Within DFT-PBEsol, D022 Mn3Ga is found to have an atomic volume of 12.1 Å³ per atom.